DFT results

A F-for-O substitution (FO) (site 3 of 4) in a sheet of copper gallium oxide (25% F) was studied in LDA (remark: doubtful), where its E_vac − EF equals 5.0 eV. Within PBE, a (001) film of Ag₂Al₃ (about 10 Å thick (on the ordered crystal's own axes), with Ga for the outermost Al) is found to have a calculated band gap Eg of 0.0 eV. Within PBE+D3, a neutral vacant F site (VF) in rubidium hexafluorostannate (P3̄) (27-atom cell, from the pure elements) (remark: doubtful: it includes the strain energy of another functional's geometry) is found to have an E_f of 4.6 eV. Within PBE, an Ag-for-Zn substitution (AgZn) (site 2 of 3) in MgCd₂Zn₃O₆ (P3m1) (1 in 9) is found to have a substitution energy E_sub of 3.5 eV. The (11-20) surface of CdSiCS (P3m1) (8.3 Å film) was studied in PBEsol, where its γ_surf equals 0.5 J/m². Cd₄Zn₂Te₃S₃ (C2) was studied in PBEsol, where its ΔEf equals -0.5 eV per atom. Within PBE, a B-for-Ga substitution (BGa) (site 2 of 2) in GaAl₂N₃ (P3m1) (1 in 8) is found to have a unit cell dimension a of 3.133 Å, a length of lattice vector c of 15.16 Å, a mean dopant–neighbour distance over the 4 closest atoms of 1.681 Å and a relative change in volume per atom of -2.452 %. Within HSE06, a Sb-for-Sn substitution (SbSn) in Ba₂RuSnO₆ (P4/mmm) (1 in 4) (remark: doubtful) is found to have a total magnetization of the cell of 7 μB and a largest local spin magnetic moment μ_spin of 1.082 μB. A neutral As-on-In antisite defect (AsIn) in InGaPAs (R3m) (28-atom cell, from the pure elements) was studied in SevenNet-0 (machine-learned potential), where its E_f equals 0.9 eV. When bulk InP (cubic (-43m), F-43m) is measured, the band gap is 1.35 eV. Within PBE0@PBE, the zincblende indium phosphide (110) surface (F4̄3m) (8.4 Å film) is found to have a calculated minimum direct band gap of 2.502 eV. Within PBEsol, the copper diselenide (001) surface (Pa3̄) (12.1 Å film) is found to have an average nearest-neighbour interatomic distance of 2.404 Å, an extent of the slab's atomic coordinates along the surface normal of 10.43 Å and a smallest interatomic separation of 2.357 Å. The (10-10) surface of Sc2GaN3 (P-3m1) (8.2 Å film) was studied in PBE, where its γ_surf equals 2.5 J/m². Within optB88-vdW, a Sn-for-P substitution (SnP) in cristobalite-like boron phosphate (1 in 5) (remark: doubtful: it includes the strain energy of another functional's geometry) is found to have a substitution energy E_sub of 5.6 eV. Within PBEsol, the orthorhombic zinc germanium nitride (010) surface (Pna2₁) (9.7 Å film) (remark: doubtful: it includes the strain energy of another functional's geometry) is found to have a γ_surf of 1.8 J/m². MnFe2Ni9 (P-3m1) was studied in PBEsol, where its density of states within about 0.4 eV of the Fermi energy equals 0.828 states/eV per atom, its spin polarization near the Fermi level equals -33.19 % and its largest local spin magnetic moment μ_spin equals 3.084 μB. The (0001) surface of beta-Si3N4 (P63/m) (7.3 Å film) was studied in RPBE, where its valence band maximum below the vacuum level equals 5.7 eV.